Fe2GeO5 (space group Pnma); GGA-PBEsol; site magnetic moment (max.): 3.56 μ_B; magnetic polarization J: 0.00 T; min(E_non-FM) − E_FM: -215 meV per magnetic atom
Li12Ag12Cu10Se3I32 (space group P2); r²SCAN+rVV10 (remark: the magnetic order is undecided); site magnetic moment (max.): 0.18 μ_B; magnetic polarization J: 0.00 T; abs(P(E_F)): 0.00 %; min(E_non-FM) − E_FM: -3 meV per magnetic atom
Fe7In(P2O7)4 (space group P1); r²SCAN+U; site magnetic moment (max.): 3.46 μ_B; magnetic polarization J: 0.00 T; min(E_non-FM) − E_FM: -3 meV per magnetic atom
CoNi2Bi2S2 (space group I2_12_12_1); r²SCAN+rVV10 (remark: the magnetic order is undecided); site magnetic moment (max.): 0.89 μ_B; magnetic polarization J: 0.09 T; abs(P(E_F)): 24 %; min(E_non-FM) − E_FM: 2 meV per magnetic atom
K3Fe6Co18GeP14 (space group Cmm2); r²SCAN; site magnetic moment (max.): 2.28 μ_B; magnetic polarization J: 0.00 T; abs(P(E_F)): 0.00 %; min(E_non-FM) − E_FM: -22 meV per magnetic atom
AgCu6O8 (space group Pmn2_1); r²SCAN (remark: the magnetic order is undecided); site magnetic moment (max.): 0.57 μ_B; magnetic polarization J: 0.00 T; abs(P(E_F)): 0.00 %
La7MgMn4Fe3O24 (space group R3); r²SCAN+U; site magnetic moment (max.): 3.87 μ_B; magnetic polarization J: 0.68 T; min(E_non-FM) − E_FM: 2 meV per magnetic atom
Ni5AlGe (space group P4/mmm); r²SCAN (remark: the magnetic order is undecided); site magnetic moment (max.): 0.22 μ_B; magnetic polarization J: 0.00 T; abs(P(E_F)): 0.00 %; min(E_non-FM) − E_FM: -1 meV per magnetic atom
Ca7SnNb8F48 (space group Cm); r²SCAN (remark: the magnetic order is undecided); site magnetic moment (max.): 0.49 μ_B; magnetic polarization J: 0.08 T; min(E_non-FM) − E_FM: 0.0 meV per magnetic atom
CsCo4As12 (space group Im-3); r²SCAN; site magnetic moment (max.): 0.32 μ_B; magnetic polarization J: 0.04 T; abs(P(E_F)): 100 %; min(E_non-FM) − E_FM: 16.2 meV per magnetic atom
CoNi3Ge4 (space group Pm); r²SCAN (remark: the magnetic order is undecided); site magnetic moment (max.): 0.34 μ_B; magnetic polarization J: 0.00 T; abs(P(E_F)): 0.00 %; min(E_non-FM) − E_FM: -1 meV per magnetic atom
AcCo2Si2 (space group I4/mmm); r²SCAN (remark: the magnetic order is undecided); site magnetic moment (max.): 0.74 μ_B; magnetic polarization J: 0.00 T; abs(P(E_F)): 0.00 %; min(E_non-FM) − E_FM: -3 meV per magnetic atom
ZnMnN2 (space group P3m1); r²SCAN; site magnetic moment (max.): 2.62 μ_B; magnetic polarization J: 0.00 T; min(E_non-FM) − E_FM: -7 meV per magnetic atom
Co7Al (space group Fm-3m); r²SCAN; site magnetic moment (max.): 1.93 μ_B; magnetic polarization J: 1.53 T; abs(P(E_F)): 68 %; min(E_non-FM) − E_FM: 138 meV per magnetic atom
Mn4AlB5 (space group Cmcm); r²SCAN; site magnetic moment (max.): 2.64 μ_B; min(E_non-FM) − E_FM: -90 meV per magnetic atom
MgMnCr5Te8 (space group C2/m); r²SCAN; site magnetic moment (max.): 4.39 μ_B; magnetic polarization J: 0.71 T; abs(P(E_F)): 100 %; min(E_non-FM) − E_FM: 8 meV per magnetic atom
ScZr5ZnSb (space group C2); r²SCAN+rVV10 (remark: the magnetic order is undecided); site magnetic moment (max.): 0.19 μ_B; magnetic polarization J: 0.00 T; abs(P(E_F)): 0.00 %; min(E_non-FM) − E_FM: -1 meV per magnetic atom
YNiO3 (space group Pnma); r²SCAN; site magnetic moment (max.): 0.94 μ_B; magnetic polarization J: 0.22 T; abs(P(E_F)): 100 %; min(E_non-FM) − E_FM: 43 meV per magnetic atom [experimental value: YNiO3 (monoclinic perovskite, P21/c): ordered moment = 1.4 μB (for Ni, Ni2+ site of charge-disproportionated structure)]
MnRuIrSi (space group F-43m); r²SCAN; site magnetic moment (max.): 3.62 μ_B; magnetic polarization J: 0.00 T; abs(P(E_F)): 0.00 %; min(E_non-FM) − E_FM: -5 meV per magnetic atom
NaCa6GdF16 (space group Cm); r²SCAN (remark: the magnetic order is undecided); site magnetic moment (max.): 6.75 μ_B
Ba3Ag(PF6)8 (space group Fmm2); r²SCAN (remark: the magnetic order is undecided); site magnetic moment (max.): 0.57 μ_B; magnetic polarization J: 0.01 T; min(E_non-FM) − E_FM: 0.0 meV per magnetic atom
Mo7Si15BAsO48 (space group P1); r²SCAN+U (remark: the magnetic order is undecided); site magnetic moment (max.): 1.06 μ_B; magnetic polarization J: 0.05 T; min(E_non-FM) − E_FM: -3.3 meV per magnetic atom
CaLaNiTaO6 (space group P2_1); r²SCAN+U; site magnetic moment (max.): 1.70 μ_B; magnetic polarization J: 0.00 T; min(E_non-FM) − E_FM: -6 meV per magnetic atom
PrNiB (space group P4/nmm); MS2 (remark: 4f moments left out); site magnetic moment (max.): 0.30 μ_B; magnetic polarization J: 0.00 T; abs(P(E_F)): 0.00 %; min(E_non-FM) − E_FM: -20 meV per magnetic atom
CeNi3 (space group Immm); r²SCAN; site magnetic moment (max.): 0.46 μ_B; magnetic polarization J: 0.03 T; abs(P(E_F)): 28 %
CuAl3O6 (space group R-3); r²SCAN+U (remark: the magnetic order is undecided); site magnetic moment (max.): 1.03 μ_B; magnetic polarization J: 0.27 T; min(E_non-FM) − E_FM: 0.0 meV per magnetic atom
MnFeGe (space group P-62m); r²SCAN; site magnetic moment (max.): 3.32 μ_B; magnetic polarization J: 1.54 T; abs(P(E_F)): 67 %; min(E_non-FM) − E_FM: 48 meV per magnetic atom
Mg3Ti4ReN8 (space group R-3m); r²SCAN; site magnetic moment (max.): 0.55 μ_B; magnetic polarization J: 0.06 T; abs(P(E_F)): 19 %; min(E_non-FM) − E_FM: 4 meV per magnetic atom
CaTi2O4 (space group Cmcm); HSE; site magnetic moment (max.): 0.63 μ_B; magnetic polarization J: 0.00 T; min(E_non-FM) − E_FM: -128 meV per magnetic atom
Cu7Al2O10 (space group P-1); r²SCAN+U+rVV10; site magnetic moment (max.): 0.67 μ_B; min(E_non-FM) − E_FM: -46 meV per magnetic atom
V3(PO4)2 (space group Cmce); HSE (remark: the magnetic order is undecided); site magnetic moment (max.): 2.19 μ_B; magnetic polarization J: 0.00 T; min(E_non-FM) − E_FM: -216 meV per magnetic atom
Ni15MnO16 (space group P-1); r²SCAN+U; site magnetic moment (max.): 4.15 μ_B; magnetic polarization J: 0.00 T; min(E_non-FM) − E_FM: -105 meV per magnetic atom